Compound  Symmetry  observed  Method  Shear modulus [GPa]  Young's modulus [GPa]  Poisson ratio  Density [g/cm³]  Hydrostatic bulk modulus [GPa]  Universal anisotropy index
C₉H₁₁FN₂O₃  P1̄, No. 2  -  r²SCAN+rVV10  6.7  17.4  0.30  1.60  12.8  3.6
GdHO  F-43m  -  r2SCAN  74.3  187  0.26  7.49  128  0.00
C₁₈H₂₀CuN₂O₄  P1̄, No. 2  -  r²SCAN+rVV10  5.4  14.4  0.32  1.68  12.7  5.0
C14H7N4O12Rb  P-1  -  r²SCAN+rVV10  5.5  14.5  0.33  2.00  13.7  1.2
C16H4N2S2F6  P-1  -  r²SCAN+rVV10  7.4  19.2  0.30  1.94  13.8  5.7
Nb₂InB  P6₃/mmc, No. 194  -  r2SCAN  92.5  231  0.25  7.83  153  0.08
Zr₂IrZn  Amm2, No. 38  -  r2SCAN  53.0  142  0.34  9.80  148  1.8
Zr₄CuGa₃  Pmm2, No. 25  -  r2SCAN  60.3  156  0.29  7.00  122  2.4
BaCu₄VO(PO₄)₄  P42₁2, No. 90  -  r²SCAN+U  38.6  99.2  0.29  4.24  75.5  1.2
Mn2CuSnGe  Pmma  -  r2SCAN  51.8  129  0.25  7.54  84.5  0.47
Hf2ZnGa3  Cmmm  -  r2SCAN  75.4  186  0.23  10.3  116  0.16
wurtzite-stannite copper cadmium germanium sulfide  Pmn2₁, No. 31  density = 4.6067 g/cm³ (orthorhombic, X-ray density)  r2SCAN  29.6  78.6  0.33  4.62  76.1  0.25
SbCl₃ (antimony(III) chloride)  Pnma, No. 62  density = 3.14 g/cm³ (288 to 298 K)  r²SCAN+rVV10  7.2  17.8  0.23  3.35  10.9  1.4
LaYSb  P4/nmm, No. 129  -  r²SCAN+rVV10  31.2  80.0  0.28  6.23  60.7  0.22
Nb6Ni16Si7  Fm-3m  -  r2SCAN  121  311  0.28  8.07  237  0.00
W₂Rh₃B₅  Imm2, No. 44  -  r2SCAN  166  418  0.26  11.5  283  0.11
MoRu4Al3  P4/mmm  -  r2SCAN  125  320  0.28  8.84  245  0.03
RbAgThS₃  Cmcm, No. 63  -  r²SCAN+rVV10  21.8  54.2  0.24  5.39  31.4  1.6
SrAg₂InGe  Imm2, No. 44  -  r2SCAN  25.3  66.6  0.31  6.97  59.4  0.42
Ca₂NbO₃N  Cmc2₁, No. 36  -  r2SCAN  50.6  132  0.30  3.95  107  0.81
Sc4AsTe3  Cmmm  -  r2SCAN  41.4  104  0.26  5.44  70.7  0.73
Er2AlSi2  Immm  -  r2SCAN  66.0  162  0.22  7.06  96.8  0.29
Ta₂Fe₃Pt₄  C2/m, No. 12  -  r2SCAN  84.0  225  0.34  16.4  228  1.5
Ni8Te  I4/mmm  -  r2SCAN  77.2  204  0.32  9.58  188  0.53